First-principles data

[a learned potential, on a structure that the potential relaxed and DFT didn't] Li4SiO4 (space group I-4, #82): volume after relaxation with a machine-learning interatomic potential instead of DFT = 11.30 Å3/atom, formation energy from a machine-learning potential on its own relaxed structure without DFT relaxation = -2.609 eV atom⁻¹, ML-potential decomposition energy (negative if stable, structure relaxed by the potential and not by DFT) = 72 meV per atom [expt.: Li4SiO4 (P21/m): formation enthalpy = -552.5 kcal/mol (298 K)]
[G0W0@r2SCAN] NaCsH2Se2 (space group I4/m, #87): calculated difference between the direct and fundamental G0W0 band gaps without excitonic effects = 0.10 eV
[r²SCAN] Al3Cu2Ni4Mn3 (space group Immm, #71): crystal density = 6.85 g cm⁻³, energy above the convex hull of competing phases = 16 meV per atom, cohesive energy per atom = 4.31 eV atom⁻¹, electronic density of states at the Fermi level N(E_F) = 0.40 per eV per atom
[GGA-PBE] Zn6NiCa2 (space group R-3m, #166): crystal density = 5.47 g cm⁻³, energy above the convex hull of competing phases = 31 meV per atom, cohesive energy per atom = 1.94 eV atom⁻¹, electronic density of states at the Fermi level N(E_F) = 0.57 per eV per atom
[GGA-PBEsol] PdAcYSe2S (space group Cmcm, #63), compare: mixture: V_0 (PBEsol) = 22.65 Å3/atom, E_form at the PBEsol level = -1.774 eV atom⁻¹
[HSE] Cs3BAs2 (space group C2/c): calculated VBM–CBM gap = 2.19 eV [expt.: Cs3BAs2 (monoclinic): band gap = 1.8 eV (single crystal)]
[r2SCAN+rVV10] Ni3K2S4 (space group Fmmm, #69): crystal density = 3.49 g cm⁻³, energy above the convex hull of competing phases = -56 meV per atom, cohesive energy per atom = 4.07 eV atom⁻¹
[HSE] Ba2PdO2F2 (space group I4/mmm): calculated smallest direct band-gap energy E_g,dir = 1.66 eV
[r2SCAN+rVV10] spinel Al2ZnS4: enthalpy of formation = -1.22 eV atom⁻¹
[r2SCAN+rVV10] GaSiSe (space group R-3m, #166): mean atomic volume = 24.4 Å3/atom
[r2SCAN+rVV10] NaSb (space group P21/c): shear modulus = 11 GPa, modulus of elasticity = 29 GPa
[r2SCAN+rVV10] Rb2CuFeCl6 (space group R-3m): mean atomic volume = 23.9 Å3/atom